Calculated properties

At the r2SCAN+rVV10 level, rock salt lanthanum monoxide (#225) shows a net spin moment of 0.0 μB/atom.
At the r²SCAN level, Ba1 Ir1 Sn3 (#107) shows a net spin moment of 0.0 μB/atom.